Calculated properties

compound; space group; case; method; remark; result
Ge(Se0.9375O0.0625)2; I-42d; random-alloy phase; r2SCAN+rVV10; The cell didn't keep the structure that is given, since its atoms moved up to 0.9 Å from their sites, so its values are those of a distorted form; "mixing energy 21.8 meV/atom; interaction parameter 0.558 eV per shared site; density 4.66 g/cm³; volume above Vegard's law 1.2 %"
Y3Ru0.5Rh0.5; Pnma; random-alloy phase; DFT-r2SCAN; -; "mixing energy 3.0 meV/atom; interaction parameter 0.048 eV per shared site; net spin moment 0.05 μB/atom; density 5.65 g/cm³; volume above Vegard's law 0.0 %"
YSc3Ir7Ge6; Im-3m; random-alloy phase; DFT-r2SCAN; -; "mixing energy 4.3 meV/atom; interaction parameter 0.096 eV per shared site; density 12.08 g/cm³; volume above Vegard's law 0.0 %"
MoCrB; I4/mcm; random-alloy phase; DFT-r2SCAN; -; "mixing energy 58.9 meV/atom; interaction parameter 0.354 eV per shared site; density 8.15 g/cm³; volume above Vegard's law 1.5 %"
Nb2Al0.5Ga0.5C; P6_3/mmc; random-alloy phase; DFT-r2SCAN; -; "mixing energy 3.5 meV/atom; interaction parameter 0.056 eV per shared site; density 7.05 g/cm³; volume above Vegard's law 0.0 %"
SnSe1.939O0.061; P-3m1; random alloy; r2SCAN+rVV10; -; "mixing energy 12.5 meV/atom; interaction parameter 0.638 eV per shared site; density 5.79 g/cm³; volume above Vegard's law 1.0 %"
Mg0.625Cr0.375S; Fm-3m; random-alloy phase; DFT-r2SCAN; -; "mixing energy 43.1 meV/atom; interaction parameter 0.368 eV per shared site; density 3.22 g/cm³; volume above Vegard's law 1.1 %"
ZnSn(Sb0.104As0.896)2; I-42d; random-alloy phase; r2SCAN+rVV10; -; "mixing energy 7.5 meV/atom; interaction parameter 0.160 eV per shared site; density 5.58 g/cm³; volume above Vegard's law 0.0 %"
Ni0.25Fe0.75TiO3; R-3; random alloy; r2SCAN+U; -; "mixing energy 2.2 meV/atom; interaction parameter 0.060 eV per shared site; density 4.83 g/cm³; volume above Vegard's law 0.0 %"
(La0.1Bi0.9)2Sn2O7; Fd-3m; random-alloy phase; DFT-r2SCAN; The cell didn't keep the structure that is given, since the atoms of one kind of site moved 0.35 Å together, so its values are those of a distorted form; "mixing energy -19.0 meV/atom; interaction parameter -1.159 eV per shared site; density 8.12 g/cm³; volume above Vegard's law 2.5 %"
CaMn0.5Ti0.5O3; Pnma; random-alloy phase; r2SCAN+U; -; "mixing energy -4.6 meV/atom; interaction parameter -0.091 eV per shared site; net spin moment 0.00 μB/atom; density 4.31 g/cm³; volume above Vegard's law 0.1 %"
(Bi0.75Au0.25)2Se3; R-3m; random-alloy phase; r2SCAN+rVV10; Its Au was calculated without spin, though such an ion may have a moment. In our three tests the state with spin was the lower, so these values may be a wrong state's; "mixing energy 48.3 meV/atom; interaction parameter 0.644 eV per shared site; density 7.67 g/cm³; volume above Vegard's law 5.2 %"